Crystal; Symmetry; System; Functional; Result
ZrPd2Cd; Fm-3m; on the lattice of ZrPd2In; r2SCAN meta-GGA; "density of states within about 0.2 eV of the Fermi level 0.610 states/eV per atom; mean Fermi velocity 5.430 10⁵ m/s"
La2SbSe; No. 123; -; LDA (VWN); "density of states within about 0.2 eV of the Fermi level 0.480 states/eV per atom; mean Fermi velocity 5.568 10⁵ m/s"
V2Ru3; No. 139; -; r²SCAN+SOC; density of states within about 0.2 eV of the Fermi level 0.764 states/eV per atom
Sc2NiSb; No. 38; -; r²SCAN-L; "density of states within about 0.2 eV of the Fermi level 0.578 states/eV per atom; mean Fermi velocity 2.902 10⁵ m/s"
SrMgZnGa2; I-4m2; -; r2SCAN meta-GGA; "density of states within about 0.2 eV of the Fermi level 0.372 states/eV per atom; Drude plasma energy (mean over directions) 5.441 eV; Drude plasma energy (in the basal plane) 4.919 eV; Drude plasma energy (along c) 6.358 eV; resistivity times mean free path, ρλ (mean over directions) 14.41 10⁻¹⁶ Ω m²; resistivity times mean free path, ρλ (in the basal plane) 16.92 10⁻¹⁶ Ω m²"
ordered TaSi0.5Ge0.5; No. 65; -; r2SCAN meta-GGA; "density of states within about 0.2 eV of the Fermi level 0.391 states/eV per atom; mean Fermi velocity 7.794 10⁵ m/s"
Nb5Al3; No. 65; -; GGA-PBEsol; "density of states within about 0.2 eV of the Fermi level 0.633 states/eV per atom; shear modulus (Hill average) 65.57 GPa; Young's modulus (Hill average) 173.1 GPa; Poisson's ratio (Hill average) 0.320; longitudinal speed of sound in a polycrystal 6.051 km/s; transverse speed of sound in a polycrystal 3.115 km/s"
Fe5Ge; No. 65; -; r2SCAN meta-GGA; "density of states within about 0.2 eV of the Fermi level 0.547 states/eV per atom; spin polarisation near the Fermi level -40.58 %; largest spin moment on one atom 2.805 μB"
La3YBi4; Cmmm; +2.25% shear strain between [100] and [001]; vdW-DF-cx; "density of states within about 0.2 eV of the Fermi level 0.146 states/eV per atom; energy relative to the unstrained cell 3.456 meV/atom; shear stress 1.408 GPa"
CeCoIrGe2; No. 119; -; GGA-PBEsol; "density of states within about 0.2 eV of the Fermi level 1.406 states/eV per atom; spin polarisation near the Fermi level 36.88 %; largest spin moment on one atom 0.401 μB"
Ti3Mo2Cu; No. 123; -; OFR2; density of states within about 0.2 eV of the Fermi level 1.108 states/eV per atom
La2AgAu; No. 160; -; DFT-LDA; "density of states within about 0.2 eV of the Fermi level 1.327 states/eV per atom; mean Fermi velocity 1.801 10⁵ m/s"
TiSnTe4; No. 156; under biaxial strain of +1.5% in the (0001) plane, other dimensions fixed; r²SCAN+rVV10; "density of states within about 0.2 eV of the Fermi level 0.431 states/eV per atom; energy relative to the unstrained cell 3.877 meV/atom; mean in-plane stress, positive in tension 1.383 GPa"
ZrTaSnSe6; No. 156; -; r2SCAN meta-GGA; density of states within about 0.2 eV of the Fermi level 0.290 states/eV per atom
RhNiCu2; No. 225; lattice fixed to that of RhNiZn2; WC; "density of states within about 0.2 eV of the Fermi level 1.462 states/eV per atom; mean Fermi velocity 1.706 10⁵ m/s; spin polarisation near the Fermi level -65.93 %; largest spin moment on one atom 0.610 μB"
Zr2NbMoC3; No. 160; -; HSE06 hybrid DFT; density of states within about 0.2 eV of the Fermi level 0.374 states/eV per atom
TiMoNiAu; No. 99; -; LAK; "density of states within about 0.2 eV of the Fermi level 1.197 states/eV per atom; mean Fermi velocity 1.843 10⁵ m/s"
Si2CGe; No. 115; pressure: 5 GPa; r²SCAN+D3(BJ)-ATM; density of states within about 0.2 eV of the Fermi level 0.148 states/eV per atom
HfCo2Cu; No. 123; -; optPBE-vdW; "density of states within about 0.2 eV of the Fermi level 0.885 states/eV per atom; mean Fermi velocity 1.975 10⁵ m/s; spin polarisation near the Fermi level -74.62 %; shear modulus (Hill average) 81.13 GPa; Young's modulus (Hill average) 210.1 GPa; elastic constant C11 245.9 GPa"
D022 VAl3; I4/mmm; -; r²SCAN-L; "density of states within about 0.2 eV of the Fermi level 0.232 states/eV per atom; mean Fermi velocity 1.985 10⁵ m/s"
CaCuSi3; No. 107; lattice fixed to that of CaPtSi3; HSE06 hybrid DFT; density of states within about 0.2 eV of the Fermi level 0.180 states/eV per atom
Mo2TiS3Se3; R3; -; r2SCAN meta-GGA; density of states within about 0.2 eV of the Fermi level 0.442 states/eV per atom
C54-TiSi2; -; -; vdW-DF3-opt1; density of states within about 0.2 eV of the Fermi level 0.371 states/eV per atom
WRh; Pmma; +2.4% biaxial strain in the (010) plane, other dimensions held; optB88-vdW; "density of states within about 0.2 eV of the Fermi level 0.787 states/eV per atom; mean Fermi velocity 4.998 10⁵ m/s"